t-phase HfO2 (space group P42/nmc) with 6.25 cation% Y and 3.12 cation% W, zero stress, one Hf29Y2WO64 special quasirandom structure (SQS); GGA-PBEsol (remark: not checked against measurements; the tetragonal cell is distorted, and is tetragonal only on average; the atoms moved further after the cell was relaxed, which leaves some stress); shortest edge of the pseudocubic cell: 5.066 Å; middle edge of the pseudocubic cell: 5.075 Å; longest edge of the pseudocubic cell: 5.182 Å